DFT results

crystal & space group & case & theory & remark & E_vac − EF [eV] \\
\hline
monoclinic Ti8ZnSb2(0 0 1) slab & C2/m & 12.7 Å thick film & DFT-LDA & - & 3.8 \\
tetragonal PaCl4(0 0 1) slab & I4_1/amd & 7.5 Å thick film & DFT (PBEsol) & doubtful & 4.6 \\